Li3OCl (Pm-3m), ion: Li, by: vacancy, directions: 3 | r2SCAN (on a learned potential's structures, which DFT didn't relax again where its forces were small, with any size correction from that potential's own relaxations) | migration barrier for Li by vacancies in all three directions 0.34 eV
LiCl·H2O (Imma), ion: Li, by: vacancy, directions: 3 | r2SCAN (on a learned potential's structures, which DFT didn't relax again where its forces were small, with any size correction from that potential's own relaxations) | migration barrier for Li by vacancies in all three directions 0.17 eV